Calculated properties

Formula	Space group	System	Functional	V/N [Å³ per atom]
In<sub>5</sub>AlN<sub>6</sub>	P3m1	+0.75% equibiaxial strain in (0001)	PET-MAD-S 1.6 (machine-learned potential)	14.8